Crystal	Symmetry	Case	Theory	Remark	Mean electron effective mass [electron masses]
Zr5S8Se2	P-3m1	-	PBE+D3(BJ)	-	0.56
orthorhombic SnSi4C5	Imm2	(001)-plane biaxial strain: +1%, cell clamped out of plane	DFT-PBEsol	doubtful	0.29
Ga6Al2TeSe7	P3m1	-1% biaxial strain in the (10-10) plane	PBE+D3(BJ)	-	0.36
rhombohedral BaSnNCl	R3m	-	DFT-PBEsol	doubtful	0.36
monoclinic Mg3Zn2Cd3S8 (magnesium zinc cadmium sulfide)	Pm	-	DFT (LDA)	-	0.18
rhombohedral Mg4Zn4S5Se3	R3m	-3% (0001) biaxial strain	DFT-PBEsol	-	0.18
La3Si2N3O4	Immm	+2.25% biaxial strain in the (001) plane, other dimensions held	vdW-DF-cx	-	0.52
orthorhombic TiSO5	Pnma	under +3% shear between [100] and [001]	r2SCAN+D3(BJ)	doubtful	1.20
tetragonal NaLaGe2O6	I-42m	-	DFT-PBEsol	-	0.35
monoclinic SnPtS4 (tin platinum sulfide)	P2/m	-	DFT (LDA)	-	0.51
Ga4SeS3	-	two-dimensional (2D) nanosheet, uniaxial ΔL/L_0 = +1.6% along the in-plane direction orthogonal to a shortest lattice vector	DFT (LDA)	-	0.19
CsSrCl3	Cmcm	-0.75% biaxial strain in the (100) plane	PBEsol+D3(BJ)	doubtful: it relaxed to a cell whose proportions differ from the given one's by over 8%	0.66
cubic K3Sb	-	under an applied pressure of 3 GPa	DFT-PBE	-	0.15
ZrSSe	-	two-dimensional (2D) nanosheet, biaxial in-plane strain ε = +1.5%	WC	-	0.45
rhombohedral Sc4YN5 (scandium yttrium nitride)	R-3m	-	DFT (r2SCAN)	-	0.22
rhombohedral Li2GeTeO6	R3	+1% (0001) biaxial strain	LAK	-	0.53